First-principles data

Within HSE06 hybrid DFT, an iron–arsenic defect pair (Fe_Ga–As_N) in GaN (charge 0, spin 5/2, about C3v symmetry, nucleus: Ga with 4 N at 1.94 to 1.97 Å, 4.71 Å from the atom with the most spin) (remark: the isotropic part lacks core polarization) is found to have an isotropic hyperfine parameter a(⁶⁹Ga) of 3.58 MHz and a ⁶⁹Ga anisotropic hyperfine parameter b (A∥ = a + 2b) of 0.56 MHz.